Computed values

compound	system	functional	remark	result
4H-SiC(000-1) with bilayer-height steps and H termination away from the reaction site	reaction CH3* → CH2* + H* (decomposition of an adsorbed fragment; the group's H moves to a surface Si atom that is two bonds from its site) at two neighbouring atoms of a step's edge (Si-CH3 and bare Si), 2.62 nm² cell	HSE06-D3(BJ)//r2SCAN+rVV10	not checked against measurements	reaction energy 0.50 eV
the reaction CH3Cl* → CH3* + Cl* on W(110)	-	optB88-vdW//rev-vdW-DF2	not checked against measurements	reaction energy (each species adsorbed separately) -2.30 eV
CH3NH* → CH2NH* + H* on Si-terminated TiSi(210) (b < c < a)	-	optB88-vdW//rev-vdW-DF2	not checked against measurements	reaction energy (each species adsorbed separately) 0.44 eV
a-Si2N2O (NH2: 1.7 nm⁻², OH: 3.4 nm⁻², NH: 3.4 nm⁻²)	reaction O-H* + MoCl5 → O-MoCl4* + HCl, 1.18 nm² cell	r2SCAN+rVV10	not checked against measurements; its edge-sharing tetrahedra may be unusually reactive; one patch of a glass that a learned potential made; the slab has a lower form	reaction energy (from the separated reactants to the adsorbed products) -0.83 eV; reaction energy (from the separated reactants to the separated products) -0.78 eV; desorption energy of the gaseous product 0.05 eV
surface reaction MoO2I2(ads) + Zn(ads) → MoO2I(ads) + ZnI(ads) on Mo(110)	-	rev-vdW-DF2	this method puts whole depositions too far uphill; a bond is so stretched that an adsorbate may be little more than its pieces	reaction energy (each species adsorbed separately) -0.10 eV
H2O(ad) + O(ad) → 2 OH(ad) on Al3Ta(110) (Al termination)	-	rev-vdW-DF2	not checked against measurements	reaction energy (each species adsorbed separately) -0.82 eV
amorphous InGaZnO4 with 6.9 OH per nm²	reaction [C6H6N]* + HfCl4 → Cl* + [C6H6N]HfCl3 at a full inhibitor layer of aniline (bound by aniline + OH* → C6H6N* + H2O; 4.3 per nm²), less one molecule per cell,, 1.16 nm² cell	HSE06-D3(BJ)//r2SCAN+rVV10	not checked against measurements; one patch of a glass that a learned potential made; the slab has a lower form	reaction energy (from the separated reactants to the adsorbed products) -0.69 eV
reaction NH* → H* + N* on Si/Ti-terminated C54-TiSi2(131) (axes a < b < c)	-	r2SCAN+rVV10//rev-vdW-DF2	not checked against measurements	reaction energy (each species adsorbed separately) 0.31 eV
N–O bond scission of NO* to N* + O* over Ru(10-15)	-	r2SCAN+rVV10//rev-vdW-DF2	not checked against measurements	reaction energy (each species adsorbed separately) -2.20 eV
B2_ad → 2 B_ad step on the Si-terminated (112) slab of tetragonal WSi2	-	r2SCAN+rVV10//rev-vdW-DF2	not checked against measurements; an adsorbed atom has sunk below the surface	reaction energy (each species adsorbed separately) 0.39 eV
reaction Ti(CH3CH(CH3)O)4(NH3)* → Ti(CH3CH(CH3)O)4(NH2)* + H* on N/Ti-terminated TiN(100)	-	RPBE//rev-vdW-DF2	this method puts whole depositions too far uphill	reaction energy (each species adsorbed separately) -0.33 eV
dissociation step *Co(CH2CHCH)(CO)3 → *Co(CO)3 + *CH2CHCH on the (110) facet of CoAl terminated by both Al and Co	-	RPBE//rev-vdW-DF2	this method puts whole depositions too far uphill; the program warned about an electronic state	reaction energy (each species adsorbed separately) -0.04 eV
amorphous SiO2 with 4.1 OH per nm²	reaction [C2H3O2]* + Hf(MeCp)2Me2 → Me* + [C2H3O2]Hf(MeCp)2Me (Hf(MeCp)2Me2 = dimethylbis(methylcyclopentadienyl)hafnium) at a full inhibitor layer of acetic acid (bound by AcOH + OH* → C2H3O2* + H2O; 3.4 per nm²), less one molecule per cell,, 1.45 nm² cell	optB88-vdW//r2SCAN+rVV10	not checked against measurements; one patch of a glass that a learned potential made; the slab has a lower form	reaction energy (from the separated reactants to the adsorbed products) -2.04 eV; reaction energy (from the separated reactants to the separated products) -0.71 eV
reaction AlCl* + H* → Al* + HCl* on Al/Ni-terminated NiAl(110)	-	optB88-vdW//rev-vdW-DF2	this method puts whole depositions too far uphill	reaction energy (each species adsorbed separately) 2.16 eV
loss of one F atom from adsorbed SiHF3 to the Ir(211) surface, leaving SiHF2* and F*	-	rev-vdW-DF2	not checked against measurements	reaction energy (each species adsorbed separately) -0.06 eV
dissociation of SiCl3N(C(CH3)(NCH(CH3)2))(CH(CH3)2)* into iPr-amd* and SiCl3* on Si-terminated CoSi2(111)	iPr-amd: N,N'-diisopropylacetamidinate	r2SCAN+rVV10//rev-vdW-DF2	not checked against measurements; a lower, chelated state may have been missed	reaction energy (each species adsorbed separately) -1.94 eV
surface reaction CCHCHCCHCHC(ads) + O(ads) → CCHCHCCHCC(ads) + OH(ads) on Rh(211)	-	RPBE//rev-vdW-DF2	not checked against measurements	reaction energy (each species adsorbed separately) 0.63 eV
the reaction Ni(tmeda)Cl2* + SiCl3* → Ni(tmeda)Cl* + SiCl4* on Ni/Si-terminated NiSi(111)	tmeda: tetramethylethylenediamine	r2SCAN+rVV10//rev-vdW-DF2	this method puts whole depositions too far uphill	reaction energy (each species adsorbed separately) -0.32 eV
native cobalt oxide, modelled as wurtzite CoO(0001) with 5.7 bridging OH/nm²	reaction O-H* + Mo(NMe2)4 → O-Mo(NMe2)3* + HNMe2 (Mo(NMe2)4 = tetrakis(dimethylamido)molybdenum), 1.40 nm² cell	r2SCAN+rVV10	not checked against measurements	reaction energy (from the separated reactants to the adsorbed products) -2.52 eV; reaction energy (from the separated reactants to the separated products) -1.69 eV; desorption energy of the gaseous product 0.83 eV
amorphous Al2O3 with 7.2 OH per nm²	reaction [C4H9O3P]H* + MoCl5 → [C4H9O3P]MoCl4* + HCl at a full inhibitor layer of butylphosphonic acid (bound by BuPO3H2 + OH* → PC4H10O3* + H2O; 5.4 per nm²), less one molecule per cell,, 1.11 nm² cell	optB88-vdW//r2SCAN+rVV10	not checked against measurements; a chelated product may be lower; one patch of a glass that a learned potential made; the reference layer relaxed to a lower form; the slab has a lower form	reaction energy (from the separated reactants to the separated products) -0.79 eV
decomposition of surface-bound SiH3SiH2SiH2 to surface-bound SiH3SiH2 and SiH2 on silicon-terminated Mo5Si3(110)	-	rev-vdW-DF2	not checked against measurements; a bond is so stretched that an adsorbate may be little more than its pieces	reaction energy (each species adsorbed separately) -0.46 eV
H-terminated GaN(0001) apart from the reaction site	reaction OH* + H* → O* + H2(g) (elimination from an adsorbed fragment; the group's H leaves with the other site's H) at two neighbouring top atoms (Ga-OH and Ga-H), H on three top atoms in four, 1.05 nm² cell	RPBE//r2SCAN+rVV10	not checked against measurements; the surface rearranged as it relaxed	reaction energy (to the separated products) 0.96 eV; reaction energy (to the adsorbed products, before desorption) 1.03 eV; desorption energy of the gaseous product -0.07 eV
*Mo(NH)Br4 → *MoBr4 + *NH on β-Mo2N(001) (Mo/N-terminated)	-	RPBE//rev-vdW-DF2	this method puts whole depositions too far uphill	reaction energy (each species adsorbed separately) -0.42 eV
reaction OH* → H* + O* on Al-terminated RuAl(100) precovered with 20.5 O per nm²	1.07 nm² cell	optB88-vdW//rev-vdW-DF2	not checked against measurements; the surface itself rearranges; the layer rearranges into a higher form than its reference, and a lower one may exist; an adsorbed state may be short-lived; the layer has a lower arrangement that the search missed; may include a further rebuilding of the surface	reaction energy (each species adsorbed separately) 0.62 eV